Computed values

| crystal | symmetry | system | functional | remark | result |
|---|---|---|---|---|---|
| Zr2TiAu (110) | No. 123 | 4.4 Å slab | HSE06 hybrid DFT | - | DOS near EF (about ±0.2 eV) 0.949 states/eV per atom |
| Nb2Au3 | No. 139 | - | r2SCAN meta-GGA | - | DOS near EF (about ±0.2 eV) 0.648 states/eV per atom |
| Sc5PS4 | Immm | (010) surface, 10.3 Å film | DFT (PBEsol) | - | DOS near EF (about ±0.2 eV) 0.604 states/eV per atom |
| Pd4Ag3 (001) | No. 139 | 14.0 Å slab | SG4 | - | DOS near EF (about ±0.2 eV) 0.993 states/eV per atom |
| Fe3RhPd2 (100) | No. 65 | 7.5 Å slab | MS1 | - | DOS near EF (about ±0.2 eV) 0.729 states/eV per atom; electron spin polarization in an energy window around EF -60.42 %; maximum spin magnetic moment on a single atom 3.299 Bohr magnetons |
| Ba2Ag (101) | No. 139 | 11.7 Å slab | r2SCAN meta-GGA | - | DOS near EF (about ±0.2 eV) 1.121 states/eV per atom |
| Ca4PtAu (101) | No. 123 | 16.2 Å slab | r2SCAN+D3(BJ) | - | DOS near EF (about ±0.2 eV) 0.386 states/eV per atom |
| HfCrSi | Pnma | (100) surface, 13.3 Å film | DFT (PBEsol) | - | DOS near EF (about ±0.2 eV) 0.618 states/eV per atom; electron spin polarization in an energy window around EF 8.91 %; maximum spin magnetic moment on a single atom 2.680 Bohr magnetons |
| V4NiGa (100) | No. 65 | 3.9 Å slab | HSE06 hybrid DFT | - | DOS near EF (about ±0.2 eV) 0.887 states/eV per atom |
| NbRhAu (110) | No. 107 | 7.1 Å slab | MGGAC | - | DOS near EF (about ±0.2 eV) 0.722 states/eV per atom |
| MoRu6Al5 (001) | No. 71 | 6.3 Å slab | HSE06 hybrid DFT | - | DOS near EF (about ±0.2 eV) 0.387 states/eV per atom |
| Mg2YCu2Ge2 (11-20) | No. 166 | 10.5 Å slab | HSE06 hybrid DFT | - | DOS near EF (about ±0.2 eV) 0.207 states/eV per atom |
| BaMg3 (110) | No. 225 | 11.0 Å slab | TM | - | DOS near EF (about ±0.2 eV) 0.839 states/eV per atom |
| rhenium ditelluride (001) | No. 205 | 9.8 Å slab | DFT (PBEsol) | - | DOS near EF (about ±0.2 eV) 0.561 states/eV per atom |
| Pt2CuZn (11-20) | No. 166 | 8.3 Å slab | DFT-LDA | - | DOS near EF (about ±0.2 eV) 0.554 states/eV per atom |
| TaAu5 | P-62m | (10-10) surface, 8.5 Å film | HSE12s | - | DOS near EF (about ±0.2 eV) 0.543 states/eV per atom |
| Rh2CoCu2Al5 (010) | No. 38 | 8.3 Å slab | DFT (PBEsol) | - | DOS near EF (about ±0.2 eV) 0.423 states/eV per atom; electron spin polarization in an energy window around EF -1.20 %; maximum spin magnetic moment on a single atom 0.296 Bohr magnetons |
| TaMoN2 | P-3m1 | - | r2SCAN-L | - | DOS near EF (about ±0.2 eV) 0.411 states/eV per atom; average band velocity magnitude at EF 5.914 10⁵ m/s |
| Zr2BiO2 (101) | No. 139 | 7.1 Å slab | DFT (PBEsol) | - | DOS near EF (about ±0.2 eV) 0.180 states/eV per atom |
| LaScAl2 (110) | No. 123 | 10.0 Å slab | r2SCAN+SOC | - | DOS near EF (about ±0.2 eV) 0.619 states/eV per atom |
| Sn2SiGe2 | C2/m | (010) surface, 7.6 Å film | WC | - | DOS near EF (about ±0.2 eV) 0.498 states/eV per atom |
| HfPd4Au4 (110) | No. 139 | 12.2 Å slab | vdW-DF3-opt2 | - | DOS near EF (about ±0.2 eV) 0.287 states/eV per atom |
| TaNb2W2Mo | - | (100) film, about 10 Å thick (on the ordered crystal's own axes), with Ti for the outermost Mo | HSE06 hybrid DFT | - | DOS near EF (about ±0.2 eV) 0.892 states/eV per atom |
| ScAgGa | P-62m | (10-10) surface, 12.8 Å film | HSE06 hybrid DFT | doubtful | DOS near EF (about ±0.2 eV) 0.443 states/eV per atom |
| InGa4Bi | P6/mmm | (11-20) surface, 9.5 Å film | r2SCAN meta-GGA | doubtful | DOS near EF (about ±0.2 eV) 0.349 states/eV per atom |
| FeB-type TiSi | Pnma | (110) surface, 4.7 Å film | r2SCAN meta-GGA | - | DOS near EF (about ±0.2 eV) 0.787 states/eV per atom |
| Hf4TaN4 | I4/m | - | HSE06 hybrid DFT | - | DOS near EF (about ±0.2 eV) 0.212 states/eV per atom |
| UNi2In (110) | No. 225 | 6.8 Å slab | DFT (PBEsol) | - | DOS near EF (about ±0.2 eV) 1.810 states/eV per atom; electron spin polarization in an energy window around EF 60.09 %; maximum spin magnetic moment on a single atom 1.981 Bohr magnetons |
| ZrTa2NbN4 (11-20) | No. 187 | 7.5 Å slab | HSE06 hybrid DFT | - | DOS near EF (about ±0.2 eV) 0.430 states/eV per atom |
| Y3Ir2AgIn3 (10-10) | No. 189 | 19.7 Å slab | MS0 | doubtful | DOS near EF (about ±0.2 eV) 0.567 states/eV per atom |
| Rh4CoNi5 (100) | No. 12 | 19.1 Å slab | HSE06 hybrid DFT | doubtful: the run may have ended in a false, metastable or unconverged electronic or spin state | DOS near EF (about ±0.2 eV) 0.319 states/eV per atom; electron spin polarization in an energy window around EF -27.06 % |
| TiMnAl2 | No. 123 | - | SOGGA | - | DOS near EF (about ±0.2 eV) 0.724 states/eV per atom; average band velocity magnitude at EF 3.082 10⁵ m/s; electron spin polarization in an energy window around EF -13.06 %; maximum spin magnetic moment on a single atom 2.560 Bohr magnetons |